Simulation summary

Al4 As1 B2 Sb5 in P3m1, no. 156 | HSE06 | CBM effective mass 0.11 m_e
cadmium lead oxide CdPbO$_{3}$ in R$\bar{3}$, no. 148 | HSE06 | CBM effective mass 0.16 m_e
As2 B4 N1 P1 in Pm, no. 6 | HSE06 | CBM effective mass 0.48 m_e
lithium indium oxide LiInO$_{2}$ in R3m, no. 160 | r²SCAN | CBM effective mass 0.36 m_e